Calculated properties

formula & method & ΔS$_r$(T = 298 K, P = 1 bar) [J/(mol K)] & zero-point energy correction to the reaction enthalpy [kJ/mol] \\
\hline
vapor-phase conversion of ZrF$_4$ and SiCl$_3$ into ZrF$_3$ and SiCl$_3$F by an abstraction mechanism & ωB97X-D3(BJ) & 2.8 & 2.0 \\